DFT results

Compound; Symmetry; Functional; Remark; Result
TiV5W3Ag; Cmme; r²SCAN; the magnetic order is undecided; "maximum local moment m_max 0.26 μ_B; magnetic polarization J 0.00 T; spin polarization ratio at the Fermi energy (absolute value) 0.00 %; E(lowest non-FM order) − E(FM) -1 meV per magnetic atom"
AgHgCdTe₃; C2/m, #12; r²SCAN; -; ΔE_f -0.19 eV/atom
Y₃Ni₂RhSb₃; Imm2, #44; r²SCAN; -; magnetic moment per atom 0.00 μ_B/atom
Hg₆Cd₁₁SnSe₆S₁₂; P1, #1; r²SCAN+rVV10; -; ΔE_f -0.54 eV/atom